Calculated properties

DFT (PBEsol) predicts that an Al substitutional on Co (site 3 of 3) in Co3Pt2Pd2Ni in #115 (1-in-12 replacement) has a substitution energy of -2.17 eV.
r²SCAN+D3(BJ)-ATM gives Cl substituting for Br (site 1 of 3) in Rb2CuBr3 in Pnma (1 in 24) (remark: doubtful: it includes the strain energy of another functional's geometry) a substitution energy of -0.29 eV.
r2SCAN meta-GGA gives Ba substituting for Sr in SrIrZn2 in R3m (1 in 8) a substitution energy of 0.07 eV.
HSE06 hybrid DFT predicts that a Tl substitutional on In (site 1 of 2) in Ti2In5 in #127 (1-in-20 replacement) has a substitution energy of 0.50 eV.
PBEsol+D3(BJ) gives a Se substitutional on As in K2SiAs2 in #72 (1-in-12 replacement) (remark: doubtful: it includes the strain energy of another functional's geometry) a substitution energy of -0.11 eV.
r2SCAN meta-GGA predicts that a Sc substitutional on vanadium in alpha-V2O5 in #59 (1-in-8 replacement) (remark: doubtful) has a substitution energy of 1.43 eV.
DFT (PBEsol) gives a S substitutional on Br in EuHBr in #129 (1-in-8 replacement) a substitution energy of -0.06 eV.
MACE-MPA-0 (machine-learned potential) predicts that Y substituting for La in BaLa2O4 in Fd-3m (1 in 8) has a substitution energy of -0.14 eV.
DFT (PBEsol) gives a Te substitutional on Se (5-fold site) in IrIn6Se2S in #1 (1-in-6 replacement) a substitution energy of 0.41 eV.
DFT (PBEsol) gives Mo substituting for Ta in C14 TaCo2 in P63/mmc (1 in 12) a substitution energy of 0.62 eV.
r2SCAN meta-GGA predicts that As substituting for Fe in Heusler FeCo2Ge in Fm-3m (1 in 8) has a substitution energy of 1.85 eV.
HSE06 hybrid DFT gives a Ca substitutional on Mg (site 1 of 2) in MgBiO3 in #146 (1-in-8 replacement) (remark: doubtful: it includes the strain energy of another functional's geometry) a substitution energy of -1.06 eV.